{"compound": "Ca2Pt2In", "space_group": "C2/c", "system": "+1.5% biaxial strain in the (100) plane", "method": "r²SCAN", "DOS near E_F (about ±0.2 eV) [states/eV per atom]": 0.327, "energy relative to the unstrained structure [meV atom⁻¹]": 3.491, "average in-plane stress (tensile positive) [GPa]": 1.619}
{"compound": "L12 Mn3Ge", "space_group": "Pm-3m", "method": "r²SCAN", "volume [Å³ per atom]": 14}
{"compound": "PdF2 (palladium difluoride)", "space_group": "Pa-3", "method": "BEEF-vdW", "E_form [eV/atom]": -1.2, "experimental value": "formation enthalpy -495 kJ/mol (cubic (fluorite-type))"}
{"compound": "HfTa2SiC4", "space_group": "P3m1", "method": "PET-MAD-S 1.6 (machine-learned potential)", "wavenumber of the lowest-lying optical phonon at the Brillouin zone centre (negative if imaginary) [cm^-1]": 74.30}
{"compound": "HfV2Ta6C6", "space_group": "Immm", "method": "AM05", "remark": "doubtful: it includes the strain energy of another functional's geometry", "E_form [eV/atom]": -0.6}
{"compound": "MgY", "space_group": "Pm-3m", "system": "lattice fixed to that of MgLa", "method": "r²SCAN", "C44 [GPa]": 35.82, "longitudinal sound velocity v_l (polycrystalline) [km s⁻¹]": 4.389, "polycrystalline transverse sound velocity [km s⁻¹]": 2.749, "θ_D from the mean sound velocity [K]": 285.2, "experimental value": "unstrained MgY (Pm-3m): C44 39 GPa"}
{"compound": "orthorhombic diantimony triselenide", "system": "[001]–[010] shear strain: +3%", "method": "DD-RSH-CAM", "calculated minimum vertical band gap [eV]": 1.355, "experimental value": "unstrained Sb2Se3 (orthorhombic, Pnma): smallest direct gap 1.17 eV (298 K)"}
{"compound": "MgCd2Te3", "space_group": "Cc", "system": "uniaxially strained by -0.5% along [010]", "method": "r²SCAN", "electron effective mass m* [m0]": 0.14}
{"compound": "LiScSn2O6", "space_group": "R3", "method": "GW (G0W0 from PBEsol)", "calculated energy gap [eV]": 4.2}
{"compound": "Ac2HfN2Te2", "space_group": "I4/mmm", "method": "GGA-PBEsol", "volume [Å³ per atom]": 23}
{"compound": "LuScSb", "space_group": "I4/mmm", "method": "SCAN+rVV10", "E_form [eV/atom]": -0.8}
{"compound": "Cs2CuIrBr6", "space_group": "Fm-3m", "system": "on the lattice of Cs2CuIrCl6", "method": "HSE", "calculated minimum vertical band gap [eV]": 1.364}
{"compound": "Ta2HfS4Te2", "space_group": "P3m1", "method": "GAM", "remark": "doubtful: it includes the strain energy of another functional's geometry", "E_form [eV/atom]": -0.5}
{"compound": "WCu2Zn", "space_group": "P4/mmm", "method": "HSE12", "volume [Å³ per atom]": 13}
{"compound": "Cu5PdNi2", "space_group": "I4/mmm", "method": "SevenNet-l3i5 (machine-learned potential)", "E_form [eV/atom]": -0.1}
{"compound": "Hf2MnPt9", "space_group": "P4/mmm", "system": "FM spin arrangement", "method": "HSE", "magnetization M [μB per atom]": 0.5}
{"compound": "Na2CdGeSe3Te", "space_group": "Cm", "method": "HSE", "calculated minimum vertical band gap [eV]": 1.712}
{"compound": "K2NiF4-type Sr2MoO4", "system": "[110]–[001] shear strain: +3.6%", "method": "r²SCAN", "average nearest-neighbor distance [Å]": 2.135, "minimum first-shell distance around O [Å]": 1.949, "largest O–ligand distance in the first coordination shell [Å]": 2.114}
{"compound": "ordered In0.125Ga0.375Al0.5P", "space_group": "R3m", "method": "HSE", "a [Å]": 3.901, "unit-cell parameter c [Å]": 76.55, "density ρ [g/cc]": 3.357, "average nearest-neighbor distance [Å]": 2.373}
{"compound": "C2H12Ga2N2", "space_group": "P21/c", "method": "r2SCAN+D3(BJ)", "remark": "doubtful", "unit-cell parameter c [Å]": 10.80, "angle β between the conventional lattice vectors a and c [°]": 116.3}
{"compound": "U2Ni2In", "space_group": "P4/mbm", "system": "+2.4% equibiaxial strain in (001)", "method": "r2SCAN+SOC", "DOS near E_F (about ±0.2 eV) [states/eV per atom]": 1.415, "maximum spin magnetic moment on a single atom [Bohr magnetons]": 1.855, "maximum on-site orbital magnetic moment (absolute value) [Bohr magnetons]": 1.194}
{"compound": "MgAl2SnO6", "space_group": "R3", "method": "GGA-PBEsol", "harmonic mean of the directional hole effective masses [m0]": 1.755}
{"compound": "ordered PbS0.75Te0.25", "space_group": "C2/m", "system": "uniaxially strained by +0.75% along [100]", "method": "HSE", "largest Te–ligand distance in the first coordination shell [Å]": 3.196, "⟨ε_⊥⟩ [%]": -0.253}
{"compound": "CoZn3", "space_group": "I4/mmm", "method": "HSE", "remark": "doubtful: it includes the strain energy of another functional's geometry", "E_form [eV/atom]": 0.2}
{"compound": "CSe2 (carbon diselenide)", "space_group": "Pa-3", "method": "rVV10", "polycrystalline shear modulus in the Voigt-Reuss-Hill approximation [GPa]": 3.67, "Young's modulus E in the Hill approximation [GPa]": 9.78, "total energy with respect to the Pbcn structure [meV atom⁻¹]": -3.13, "VRH Poisson's ratio": 0.332}
{"compound": "Pt3Ni5", "space_group": "I-4m2", "method": "MACE-MPA-0 (machine-learned potential)", "C44 [GPa]": 110.3, "VRH Poisson's ratio": 0.329, "longitudinal sound velocity v_l (polycrystalline) [km s⁻¹]": 4.829, "polycrystalline transverse sound velocity [km s⁻¹]": 2.440, "θ_D from the mean sound velocity [K]": 347.6}
{"compound": "SnGaBr5", "space_group": "Immm", "method": "SevenNet-l3i5 (machine-learned potential)", "volume [Å³ per atom]": 35}
{"compound": "SnTe3", "space_group": "P4/nmm", "system": "initially P4/nmm", "method": "LDA", "bulk modulus B [GPa]": 54}
{"compound": "Pt3O4", "space_group": "Pm-3n", "system": "-0.5% uniaxial strain along [001]", "method": "SG4", "energy relative to the unstrained structure [meV atom⁻¹]": 0.234, "σ_uniaxial (tensile > 0) [GPa]": -1.024}
{"compound": "KNaPo", "space_group": "P4/nmm", "method": "GGA-PBEsol", "remark": "doubtful", "average high-frequency dielectric constant": 5.215, "orientationally averaged refractive index in the long-wavelength limit": 2.284}
{"compound": "Cu2SnTe3", "space_group": "Cc", "system": "-3% uniaxial strain along [001]", "method": "GGA-PBEsol", "volume [Å³ per atom]": 28}
{"compound": "H4MnO2Cl2", "space_group": "C2/m", "system": "+3% strain along [001], no Poisson relaxation", "method": "r²SCAN", "remark": "not the ground state", "average nearest-neighbor distance [Å]": 1.384, "minimum first-shell distance around H [Å]": 0.976, "largest H–ligand distance in the first coordination shell [Å]": 0.976}